Computed values

Co3K6Cl14 (P1, No. 1) | r²SCAN+U+rVV10 | formation energy: -1.57 eV per atom
Hf4AuIn (P4/mmm), 197Au Mössbauer spectrum | r²SCAN | quadrupole splitting (Au): -2.25 mm/s | field gradient Vzz (Au): -21.2 ×10²¹ V/m² | field gradient's asymmetry (Au): 0.00